formula; symmetry; system; functional; remark; A_iso(¹³⁹La) [MHz]; axial component T of the ¹³⁹La A-tensor (A∥ = a_iso + 2T) [MHz]
hexagonal lanthanum oxide; P-3m1, no. 164; substitutional aluminum on the lanthanum site (Al_La), charge +1, spin 1/2, about Cs symmetry, nucleus: La with 7 O at 2.35 to 2.74 Å, 2.74 Å from the atom with the most spin, mean of 2 alike; DD-PBE0 on HSE06 geometries; the isotropic part lacks core polarization; -14.9; -0.95